formula, system, method, remark, Bader net atomic charge (NAC) of La [e], total Bader charge of the ligands [e], distance the La atom is displaced outwards [angstrom], shortest surface bond of the La atom [angstrom], number of remaining La–surface bonds
(0001) facet of LaF3, "top La atom (originally bonded to 9 F) carrying 3 tfac (the surface has 3 F fewer; tfac = trifluoroacetylacetonate), simulation cell with a 1.33 nm² cross-section parallel to the surface", r2SCAN+rVV10, a state may be metastable, 2.40, -2.35, 0.13, 2.41, 7